First-principles data

ScCsTe2 (space group #15) was studied in r2SCAN, where its mean high-frequency relative permittivity equals 4.280 and its long-wavelength refractive index n_∞ averaged over polarisation directions equals 2.069.
Within r2SCAN, zinc tin arsenide (space group #115) is found to have a volumetric mass density of 5.488 g/cm³, an average distance from each atom to its closest neighbor of 2.502 angstrom, an a-axis lattice constant of 4.162 angstrom, a c-axis lattice parameter of 5.833 angstrom and a shortest distance between tin and a neighbouring atom of 2.628 angstrom. Measurements on ZnSnAs2 (chalcopyrite, I-42d) find a density of 5.53 g/cm³ (pycnometric).